orthorhombic Sn3Ge3N8 in Imm2 was studied in GLLB-SC, where its hole effective mass mh* harmonically averaged over directions equals 0.611 m0.
Within PBEsol+D3(BJ), Cs3ClBr2 in P-3m1 (remark: doubtful) is found to have a hole effective mass mh* harmonically averaged over directions of 2.097 m0.
triclinic NaBH3 in P-1 was studied in r2SCAN+D3(BJ), where its hole effective mass mh* harmonically averaged over directions equals 1.375 m0.
Within DFT (r2SCAN), rhombohedral VSe2H in R3m is found to have a hole effective mass mh* harmonically averaged over directions of 1.954 m0.
Within DFT (PBEsol), triclinic Cs2Sn2Bi2I3Br9 in P1 (remark: doubtful) is found to have a hole effective mass mh* harmonically averaged over directions of 9.175 m0.
Within DFT (r2SCAN), monoclinic MgAgInSe2S in Cm is found to have a hole effective mass mh* harmonically averaged over directions of 0.900 m0, a Voigt–Reuss–Hill shear modulus of 15.18 GPa, an E_VRH of 41.57 GPa, a ΔH_mix relative to MgAgInSe3 (Cm) and MgAgInS3 (Cm) of 11.83 meV atom⁻¹, a ν_VRH of 0.369 and a longitudinal acoustic velocity (polycrystalline average) of 3.979 km/s.
Within hybrid DFT (HSE06), monoclinic Ba4Au2S4BrCl in P2/m (remark: doubtful: the cells may differ in a second way, such as a distortion that only some of them made, so their differences needn't come from the stated change) is found to have a hole effective mass mh* harmonically averaged over directions of 1.064 m0.
triclinic SnSi6Ge5 in P1 was studied in DFT (PBEsol) (remark: doubtful: the gap is so narrow that the bands may be inverted), where its hole effective mass mh* harmonically averaged over directions equals 0.303 m0.
A 2D sheet of monoclinic LiH2N in C2/c (number of layers: 2) was studied in DFT-LDA, where its hole effective mass mh* harmonically averaged over directions equals 0.905 m0.
monoclinic Mg3BeGe4P8 in C2 was studied in DFT (PBEsol), where its hole effective mass mh* harmonically averaged over directions equals 0.303 m0, its median of the energy distribution of optical transitions equals 4.082 eV and its ΔH_mix relative to MgGeP2 (I-42d) and BeGeP2 (I-42d) equals 40.44 meV atom⁻¹.
Within DFT (r2SCAN), monoclinic MgCd2Zn2S5 in Cm is found to have a hole effective mass mh* harmonically averaged over directions of 0.500 m0.
Within DFT (PBEsol), Be2Cd2STe3 in Pmm2 is found to have a hole effective mass mh* harmonically averaged over directions of 0.263 m0.
Hg2Al3GaSe4 in Cm was studied in DFT (PBEsol) (remark: doubtful), where its hole effective mass mh* harmonically averaged over directions equals 0.349 m0.
Within DFT-LDA, trigonal YScCu2O4 in P-3m1 (remark: doubtful) is found to have a hole effective mass mh* harmonically averaged over directions of 1.930 m0.
tetragonal Li2La4AgAuO4Se4 in I-42m was studied in vdW-DF3-opt2, where its hole effective mass mh* harmonically averaged over directions equals 0.510 m0.
Within rev-vdW-DF2, a 2D sheet of monoclinic Pt3SeS5 in Cm (number of layers: 1) is found to have a hole effective mass mh* harmonically averaged over directions of 1.237 m0.